First-principles data

## tetragonal Mo₅VTa₄ (P4/mmm, No. 123)
DFT (r2SCAN) results
ε2^inter(0.5 eV): 48
ε2^inter(0.75 eV): 32
ε2^inter(1 eV): 28
ε2^inter(1.25 eV): 28
ε2^inter(1.5 eV): 23
ε2^inter(2 eV): 17

## monoclinic BeTlRbBr₄ (P2₁/m, No. 11)
r2SCAN shifted to the HSE06 gap with spin–orbit coupling results
long-wavelength refractive index: 1.88
optical dielectric constant: 3.53
optical constant n at 589 nm: 1.93
birefringence in the long-wavelength limit: 0.023
Δn at 589 nm: 0.027
Vd: 25

## V4Ru5Pd (P4/mmm)
DFT (r2SCAN) results
G-modulus: 88.0 GPa
Young's modulus: 236 GPa
Poisson's coefficient ν: 0.34
mass density: 9.90 g/cm³
bulk modulus B: 244 GPa
A^U: 0.26

## tetragonal ZnLa₄ (I4/mmm, No. 139)
DFT (r2SCAN) results
spectral reflectance R(λ) at 450 nm: 67 %
spectral reflectance R(λ) at 550 nm: 63 %
spectral reflectance R(λ) at 633 nm: 62 %
spectral reflectance R(λ) at 650 nm: 63 %